Computed values

Compound; Symmetry; Functional; Shear elastic modulus [GPa]; Modulus of elasticity in tension [GPa]
hexagonal Al3BC; No. 194; r²SCAN; 94; 231
monoclinic Fe5CoGe6; No. 10; r²SCAN; 73; 183
Heusler Ni2ZrAl; -; r²SCAN; 36; 100
monoclinic SrB2Se4; No. 14; r²SCAN; 22; 56